Calculated properties

r2SCAN meta-GGA run on TaNbW2C2N2 (Pmm2), 1 + 1 superlattice finished: mass density = 13.50 g/cm^3, average nearest-neighbor distance = 2.208 angstrom, cell length a = 2.859 angstrom, unit-cell parameter b = 2.936 angstrom, length of lattice vector c = 10.16 angstrom, mean separation ⟨d⟩ between tantalum and its 6 closest neighbors = 2.209 angstrom
r²SCAN+D3(BJ) run on Ti2Te2P, nanosheet, bilayer, one layer rotated by 180°, Te directly above P finished: cell length a = 3.621 angstrom, average nearest-neighbor distance = 2.592 angstrom, geometric thickness (center to center of the outermost atoms) = 15.95 angstrom, center-to-center interlayer distance = 9.665 angstrom
DFT (PBEsol) run on ScGaO3 (#161) (remark: doubtful) finished: harmonic mean of the directional hole effective masses = 1.991 mₑ
PET-MAD-S 1.6 (machine-learned potential) run on In4Al2PNSb4 (#115), (1,1) superlattice finished: average volume per atom = 27.6 A^3/atom
DFT-LDA run on ordered InSe0.5S0.5, nanosheet (remark: doubtful) finished: E_vac − E_CBM = 4.89 eV
DFT (PBEsol) run on ordered AlP0.5As0.25Sb0.25 (#8) finished: E_form = -0.37 eV/atom
MACE-MPA-0 (machine-learned potential) run on Cd2Pb2SSeTe2 (Pm), 1 + 1 superlattice finished: average volume per atom = 32.9 A^3/atom
PET-OMat-S (machine-learned potential) run on TiVMo2N4 (#187), (2,2) superlattice finished: average volume per atom = 9.7 A^3/atom
DFT (PBEsol) run on ZnCdHg2S4 (Pm), 1 + 1 superlattice finished: mass density = 6.215 g/cm^3, average nearest-neighbor distance = 2.432 angstrom, cell length a = 6.645 angstrom, unit-cell parameter b = 4.042 angstrom, length of lattice vector c = 7.035 angstrom, angle between the a and c axes of the conventional cell = 90.01 degrees
DFT (PBE) run on Mn2Pt3Ni3 (#47) finished: density of states within about 0.4 eV of the Fermi energy = 0.901 states/eV per atom, electron spin polarization in an energy window around E_F = 18.15 %, largest on-site spin moment = 3.375 Bohr magnetons
MACE-MPA-0 (machine-learned potential) run on MnFeS2O8 (#12), (1,1) superlattice finished: isotropic shear modulus μ (Hill approximation) = 28.96 GPa, E_VRH = 74.34 GPa, ω_max(Γ) of the simulation cell = 1136 cm-1, ν (Hill average) = 0.283, aggregate compressional wave velocity V_P = 5.404 km/s, transverse acoustic velocity v_T in polycrystalline form = 2.971 km/s
r2SCAN meta-GGA run on ZrS2, nanosheet, bilayer, 180° twist, S on top of S finished: E_vac − E_CBM = 5.44 eV
revTPSS run on Ag2In5Sn (#99) finished: density of states within about 0.4 eV of the Fermi energy = 0.395 states/eV per atom
DFT (PBEsol) run on NiPdGe2 (P21/m), 1 + 1 superlattice finished: density of states within about 0.4 eV of the Fermi energy = 0.329 states/eV per atom
DFT (PBE) run on ordered Sn0.75Ge0.25 (#115) finished: density of states within about 0.4 eV of the Fermi energy = 0.102 states/eV per atom
DFT (PBEsol) run on Co2NiPtSi4 (#25), (1,1) superlattice finished: theoretical bandgap energy = 0.00 eV
rev-vdW-DF2 run on Ge2Sb2S5, nanosheet, bilayer, parallel stacking, S above subsurface S finished: binding energy per unit area between the two layers = 0.304 J m⁻²
DFT (PBEsol) run on Mg2RbAgF6 (#123), (1,1) superlattice (remark: doubtful: it includes the strain energy of another functional's geometry) finished: E_form = -2.99 eV/atom
LDA (VWN) run on Ta2AsP (Imm2) finished: density of states within about 0.4 eV of the Fermi energy = 0.200 states/eV per atom
PBE+D3(BJ) run on GaS, nanosheet finished: E_vac − E_VBM = 6.26 eV
HSE06 hybrid DFT run on ordered CdS0.5Te0.5 (#156) finished: theoretical bandgap energy = 0.58 eV
MS2 run on CoTe2, nanosheet, bilayer, parallel stacking, Te above subsurface Te finished: density of states within about 0.2 eV of the Fermi energy = 0.417 states/eV per atom
PBE+D3(BJ) run on MoS2, nanosheet, bilayer, 180° twist, S on top of S finished: E_vac − E_VBM = 5.69 eV
MACE-MPA-0 (machine-learned potential) run on WMoNi6 (P-6m2) finished: E_form = -0.06 eV/atom